V5SiC2 (I4/mcm) | r2SCAN meta-GGA | shear modulus: 184 GPa | Young's modulus: 446 GPa
Li2Nb4O11 (C2/c), (2 0 -1) slab | r2SCAN meta-GGA | surface energy: 0.9 J/m²
PtB (R-3m) | r2SCAN+D4 | energy of formation: -0.2 eV per atom
Th2Se5 (Pbcn), Cr on Th's site | r2SCAN, against HSE06's band edges | defect's deepest level, from the nearer band edge: 0.52 eV